| Crystal | Symmetry | System | Functional | Remark | Result |
|---|---|---|---|---|---|
| Hf7ZrO16 | P1 | Hf on Zr's site, in the growth that favours it most | r2SCAN with HSE06 band edges | further charges may be stable | defect formation energy at the valence band maximum (q = 0) 0.01 eV |
| Bi3InO6 | R-3 | indium-on-bismuth antisite, in the growth that favours it most | r2SCAN with HSE06 band edges | further charges may be stable | defect formation energy at the valence band maximum (q = 0) 0.50 eV |
| Zr3TiO8 | I-42m | niobium substitutional on titanium, in the growth that favours it most | r2SCAN with HSE06 band edges | further charges may be stable | defect formation energy at the valence band maximum (q = +1) -3.57 eV; defect formation energy at the valence band maximum (q = 0) 0.79 eV |
| VO(PO4) | P4/n | W on V's site, in the growth that favours it most | r2SCAN+rVV10 with HSE06 band edges | further charges may be stable | defect formation energy at the valence band maximum (q = 0) 0.13 eV |
| anatase TiO2 | I41/amd | Mo on Ti's site, in the growth that favours it most | r2SCAN with HSE06 band edges | further charges may be stable | defect formation energy at the valence band maximum (q = 0) 0.74 eV |
| In4As3P | P-43m | nickel substitutional on indium, in the growth that favours it most | r2SCAN+rVV10 with HSE06 band edges | further charges may be stable | defect formation energy at the valence band maximum (q = 0) 2.06 eV; defect formation energy at the valence band maximum (q = -1) 2.40 eV; defect formation energy at the valence band maximum (q = -2) 3.66 eV |
| Cd5OS4 | I-4m2 | vacant cadmium site, site 4e at 0 0 0.22, in the growth that favours it most | r2SCAN with HSE06 band edges | further charges may be stable | defect formation energy at the valence band maximum (q = -1) 4.21 eV |
| BaLa2PtO5 | P4/mbm | yttrium substitutional on barium, in the growth that favours it most | r2SCAN with HSE06 band edges | - | defect formation energy at the valence band maximum (q = +1) 1.21 eV; defect formation energy at the valence band maximum (q = 0) 4.01 eV; defect formation energy at the valence band maximum (q = -1) 7.09 eV |
| Hf2ON2 | P1 | niobium substitutional on hafnium, site 1a at 0.51 0.0 0.49, in the growth that favours it most | r2SCAN with HSE06 band edges | - | defect formation energy at the valence band maximum (q = +1) -1.45 eV; defect formation energy at the valence band maximum (q = 0) 1.19 eV; defect formation energy at the valence band maximum (q = -1) 3.96 eV |
| PZT 20/80 | Cmm2 | niobium substitutional on titanium, site 4e at 0 0.1 0.45, in the growth that favours it most | r2SCAN with HSE06 band edges | further charges may be stable | defect formation energy at the valence band maximum (q = +1) -1.82 eV |
| PdGeO4 | C2/m | interstitial O, in equilibrium with the phases into which the crystal would decompose | r2SCAN+rVV10 with HSE06 band edges | - | defect formation energy at the valence band maximum (q = +2) 0.33 eV; defect formation energy at the valence band maximum (q = +1) 0.80 eV |
| La2Pd2O5 | P42/m | native palladium interstitial, in the growth that favours it most | r2SCAN with HSE06 band edges | further charges may be stable | defect formation energy at the valence band maximum (q = +2) 0.58 eV |